Computed values

[OFR2] L12 Pt3Ag, substitutional Re impurity at the Pt site, 1 out of 24: DOS within ~0.4 eV of EF = 0.853 states/eV per atom
[r2SCAN] Hf2Ta3NbC6 (P-1), neutral native C interstitial, supercell size: 24 atoms: DOS within ~0.4 eV of EF = 0.275 states/eV per atom
[BEEF-vdW] Sr2Mg5Ag5 (Pmmm): DOS within ~0.4 eV of EF = 0.509 states/eV per atom
[PBEsol] Nb2Mn3Ge (P6_3/mmc), substitutional Ti impurity at the Nb site, 1 out of 12: DOS within ~0.4 eV of EF = 1.071 states/eV per atom, spin polarization ratio near the Fermi energy = 45.57 %, cell spin magnetic moment = 15.66 μB, max. atomic spin moment ms = 1.042 μB